Computed values

Crystal  Space group  System  Theory  Remark  Result
monoclinic HfO2  P21/c  C on O's site next to Si on Hf's site, charge +1, spin 1/2, on the O site with 4 Hf at a mean 2.20 Å, about C1 symmetry, nucleus: O with 3 Hf at 2.06 to 2.14 Å, 2.7 Å from the atom with the most spin  r2SCAN on HSE06 geometries  this charge is never the stable one  ¹⁷O quadrupole coupling constant -1.13 MHz; integrated spin magnetization in the atom's Voronoi volume 0.026 electrons
HfZrO4  Pc  interstitial H, polar orthorhombic phase, Hf and Zr in alternate (001) planes, charge 0, spin 1/2, about C1 symmetry, nucleus: O with 2 Hf at 2.12 to 2.27 Å and 2 Zr at 2.14 to 2.22 Å, 2.22 Å from the atom with the most spin  r2SCAN on HSE06 geometries  this charge is never the stable one; the sign means little, as η is near 1  ¹⁷O quadrupole coupling constant -1.14 MHz
θ-alumina  -  O vacancy, charge -1, spin 1/2, on the O site with 3 Al at a mean 1.79 Å, about Cs symmetry, nucleus: O with 3 Al at 1.75 to 1.90 Å, 1.9 Å from the atom with the most spin, mean of 2 alike  r2SCAN on HSE06 geometries  -  ¹⁷O quadrupole coupling constant 2.56 MHz; integrated spin magnetization in the atom's Voronoi volume 0.029 electrons
4H-SiC  P63mc  O on C's site, 4H polytype, charge +1, spin 1/2, on the hexagonal site of C, about Cs symmetry, nucleus: O with 3 Si at 1.83 to 1.85 Å, part of the defect, 2.6 Å from the atom with the most spin  r2SCAN on HSE06 geometries  -  ¹⁷O quadrupole coupling constant 6.01 MHz; integrated spin magnetization in the atom's Voronoi volume 0.106 electrons
quartz (silica)  P3_221  defect pair of Cu in an interstitial position and a B-for-Si substitution, charge +1, spin 1/2, about C1 symmetry, nucleus: O with 1 B at 1.54 Å, 1 Si at 1.66 Å and 1 Cu at 2.00 Å, 2.0 Å from the atom with the most spin  r2SCAN on HSE06 geometries  -  ¹⁷O quadrupole coupling constant 6.57 MHz; integrated spin magnetization in the atom's Voronoi volume 0.084 electrons
rutile TiO2  P42/mnm  Fe on Ti's site, charge +1, spin 3/2, about C2v symmetry, nucleus: O with 3 Ti at 1.93 to 1.98 Å, 3.49 Å from the atom with the most spin, mean of 2 alike  r2SCAN on HSE06 geometries  this charge is never the stable one; the ground state is unsure  ¹⁷O quadrupole coupling constant 1.30 MHz; integrated spin magnetization in the atom's Voronoi volume 0.008 electrons
diamond cubic Si  Fd-3m  Pt on Si's site next to interstitial O, charge -1, spin 1/2, about Cs symmetry, nucleus: O with 2 Si at 1.61 to 1.63 Å, part of the defect, 3.02 Å from the atom with the most spin  r2SCAN on HSE06 geometries  sensitive to the k-mesh  ¹⁷O quadrupole coupling constant -5.06 MHz; integrated spin magnetization in the atom's Voronoi volume 0.004 electrons
bixbyite indium oxide  Ia-3  defect pair of the O vacancy and a Mg-for-In substitution, charge +2, spin 1/2, on the In site with 6 O at a mean 2.19 Å, about C1 symmetry, nucleus: O with 1 Mg at 2.03 Å and 2 In at 2.26 to 2.27 Å, with the most spin  r2SCAN on HSE06 geometries  -  ¹⁷O quadrupole coupling constant -8.78 MHz; integrated spin magnetization in the atom's Voronoi volume 0.556 electrons
tetragonal strontium titanate  -  defect pair of H in an interstitial position and the Sr vacancy, charge 0, spin 1/2, about C1 symmetry, nucleus: O with 2 Ti at 2.06 to 2.09 Å and 2 Sr at 2.69 to 2.78 Å, with the most spin  r2SCAN on HSE06 geometries  this charge is never the stable one; some of the distortion may be the host's own  ¹⁷O quadrupole coupling constant -10.8 MHz; integrated spin magnetization in the atom's Voronoi volume 0.652 electrons
m-zirconia  -  O self-interstitial, charge -1, spin 1/2, about C1 symmetry, nucleus: O with 3 Zr at 2.05 to 2.16 Å, 2.52 Å from the atom with the most spin  DD-PBE0 on HSE06 geometries  this charge is never the stable one; the sign means little, as η is near 1  ¹⁷O quadrupole coupling constant 0.86 MHz
InGaZnO4 (IGZO)  P2/m  defect pair of a Zn-on-Ga antisite and a Zn-on-Ga antisite, Ga and Zn ordered in rows, charge -1, spin 1/2, about Cs symmetry, nucleus: O with 3 Zn at 2.00 to 2.04 Å, with the most spin  r2SCAN on HSE06 geometries  -  ¹⁷O quadrupole coupling constant -9.92 MHz; integrated spin magnetization in the atom's Voronoi volume 0.656 electrons
β-Ga2O3  C2/m  Co on Ga's site, charge -1, spin 3/2, on the Ga site with 6 O at a mean 2.00 Å, about Cs symmetry, nucleus: O with 2 Ga at 1.80 to 1.89 Å and 1 Co at 2.05 Å, 2.05 Å from the atom with the most spin, mean of 2 alike  PBEsol on HSE06 geometries  the sign means little, as η is near 1  ¹⁷O quadrupole coupling constant -4.05 MHz
Si2N2O (disilicon dinitride oxide)  Cmc2_1  Si vacancy, charge -3, spin 1/2, about C1 symmetry, nucleus: O with 2 Si at 1.61 to 1.67 Å, 2.73 Å from the atom with the most spin  r2SCAN on HSE06 geometries  -  ¹⁷O quadrupole coupling constant -4.33 MHz; integrated spin magnetization in the atom's Voronoi volume 0.009 electrons
A-type lanthanum oxide  -  defect pair of H in an interstitial position and the O vacancy, charge -2, spin 3/2, on the O site with 4 La at a mean 2.39 Å, about C3v symmetry, nucleus: O with 4 La at 2.33 to 2.43 Å, 4.65 Å from the atom with the most spin, mean of 6 alike  r2SCAN on HSE06 geometries  the ground state is unsure  ¹⁷O quadrupole coupling constant 0.59 MHz; integrated spin magnetization in the atom's Voronoi volume 0.041 electrons
HfSiO4 (hafnium silicate)  I4_1/amd  defect pair of H in an interstitial position and a N-for-O substitution, charge +1, spin 1/2, about C1 symmetry, nucleus: O with 1 Si at 1.64 Å and 2 Hf at 2.12 to 2.31 Å, 2.77 Å from the atom with the most spin  PBEsol on HSE06 geometries  this charge is never the stable one; the sign means little, as η is near 1  ¹⁷O quadrupole coupling constant -2.61 MHz
MgO  Fm-3m  vacancy of Mg next to interstitial H, charge +1, spin 1, about Cs symmetry, nucleus: O with 5 Mg at 2.05 to 2.09 Å, 3.03 Å from the atom with the most spin, mean of 2 alike  r2SCAN on HSE06 geometries  HSE06, which gave the structure, may spread the hole too far  ¹⁷O quadrupole coupling constant -1.93 MHz; integrated spin magnetization in the atom's Voronoi volume 0.148 electrons
beta-silicon nitride  P6_3/m  defect pair of O in an interstitial position and O in an interstitial position, charge -1, spin 1/2, about C1 symmetry, nucleus: O with 2 Si at 1.59 to 1.79 Å, part of the defect, 2.64 Å from the atom with the most spin  r2SCAN on HSE06 geometries  -  ¹⁷O quadrupole coupling constant 4.36 MHz; integrated spin magnetization in the atom's Voronoi volume -0.005 electrons
ZnO (zinc oxide)  -  defect pair of H in an interstitial position and the Zn vacancy, charge 0, spin 1/2, about C1 symmetry, nucleus: O with 4 Zn at 1.95 to 1.99 Å, 3.02 Å from the atom with the most spin  r2SCAN on HSE06 geometries  -  ¹⁷O quadrupole coupling constant -0.68 MHz; integrated spin magnetization in the atom's Voronoi volume 0.044 electrons
argutite (germanium dioxide)  -  defect pair of the Ge vacancy and a F-for-O substitution, charge -2, spin 1/2, about Cs symmetry, nucleus: O with 3 Ge at 1.87 to 1.92 Å, 2.65 Å from the atom with the most spin, mean of 2 alike  r2SCAN on HSE06 geometries  -  ¹⁷O quadrupole coupling constant 7.32 MHz; integrated spin magnetization in the atom's Voronoi volume 0.023 electrons